Computed values

Compound  Symmetry  System  Method  Total spin population on the C atoms [electrons]  Total spin population on the Cd atoms [electrons]  Total spin population on the Si atoms [electrons]
4H-CSi  P6₃mc, no. 186  Cd-for-Si substitution, 4H polytype, q = -1, S = 1/2, hexagonal Si site, near-C1 symmetry  DD-PBE0 on HSE06 geometries  0.87  0.08  0.05